Computed values

formula & space group & method & bulk modulus K [GPa] \\
\hline
Si₄GeSn₃ & P2 & PET-MAD-S 1.6 (machine-learned potential) & 62 \\
RuLaSi & P4/nmm & DFT-PBEsol & 80 \\